{"formula": "the gas-phase oxidative addition Ir(Me-amd)(CO) + NH3 → IrH(Me-amd)(NH2)(CO)", "case": "Me-amd: N,N'-dimethylacetamidinate", "xc": "PBE0-D3(BJ)//ωB97X-D3(BJ)", "remark": "the same calculation in ωB97M-V missed its lab check on activation energies", "activation enthalpy ΔH‡ at 298 K for the singlet pathway from isolated reactants [kJ/mol]": -59.1}